Crystal; Case; Functional; Remark; Percentage contribution of tungsten to the conduction band minimum (CBM) [%]; Energy of the minority-spin conduction band edge relative to the majority-spin edge [eV]
crystalline InGaZnO₄ (R3m) at a substitutional W doping level of 1.4×10²¹/cm³ (In-site fraction 11.1%); periodically doped crystal, Ga and Zn segregated by layer, neutral dopants in a Cs configuration, cell held at the pristine r2SCAN size and shape, no spin-orbit interaction; r2SCAN; "not checked against measurements; its carriers are neither clearly free nor bound"; 5.4; 0.083
In-site-doped InGaZnO₄ (R3m, W/(W + In) = 6.25 at.%, N_W = 7.7×10²⁰ cm⁻³); crystal with Ga and Zn in separate layers, periodic array of neutral dopants, at the undoped r2SCAN lattice, site symmetry 3m, no spin-orbit coupling; TASK on r2SCAN geometries; "not checked against measurements; dopant states pin the Fermi level, so the carrier count is an estimate"; 9.5; 0.100
SnO₂ (P42/mnm) with a substitutional tungsten concentration of 1.1×10²¹ cm⁻³ (4.17% of the tin positions); neutral dopants in a periodic supercell, undoped r2SCAN lattice parameters, without SOC; TASK on r2SCAN geometries; "not checked against measurements; dopant states pin the Fermi level, so the carrier count is an estimate"; 1.6; 0.019